Task: estimate the HSE06 hybrid DFT result for a complex of Mg substituting for Si and B substituting for Si in β-trisilicon tetranitride [P6_3/m] (most favourable atomic arrangement for each defect charge) (remark: the pair may not be bound; the supercell may bias an open shell's anisotropy; it may have changed its form; not checked against measurements).
Answer: defect level E(-2/-3) − E_v, (001) biaxial strain of +2% 2.615 eV